Task: estimate the r²SCAN+rVV10 result for the reaction [C6H17N2Si]* + Mo(C6H6)2 → [C6H17N2Si]Mo(C6H6)* + C6H6 at a full inhibitor layer of bis(dimethylamino)dimethylsilane (bound by SiMe2(NMe2)2 → SiC6H17N2* + ½ H2; 2.0 per nm²) on clean Mo(110) (1.54 nm² cell) (remark: not checked against measurements; a structure isn't fully relaxed).
Answer: reaction energy from the separated reactants to the separated products 2.27 eV